DFT results

a rearranged form of fluorinated α-Al2O3(1-102), with terminal F and bridging F, after adsorbing 4.9 HF per nm², 1.22 nm² cell / r²SCAN+rVV10 (remark: a rebuilt layer, which a real surface needn't reach; from a provisional projection) / bond-averaged ICOHP before surface treatment for the surviving backbonds to F and O of a surface Al atom to which the treatment attaches 1 new F: -5.67 eV / mean ICOHP of the retained back-bonds between surface Al bound to 1 newly introduced F and its F and O neighbours, following modification: -4.87 eV